pristine TiN (100) facet, surface Ti atom (bonded to 5 N, and to O of the adsorbate; 0.1 Å below the adsorbate-free surface's top heavy atom; one of 2 alike) beside intact adsorbed CF3COOH, adsorbed at an areal density of 0.86/nm² | r²SCAN+rVV10 (remark: at best metastable, as a reacted form is lower) | minimum bond distance r_min(Ti–N) 2.00 Å | largest bonded Ti–N distance 2.28 Å | substrate–adsorbate bond distance d(Ti–O) 2.18 Å